Compound & Space group & Functional & Heat of formation [eV atom⁻¹] \\
\hline
RbTmSeS & R3m & r²SCAN+rVV10 & -2.10 \\
La$_{8}$Ge$_{3}$Sb$_{3}$ & C2 & r²SCAN+rVV10 & -1.15 \\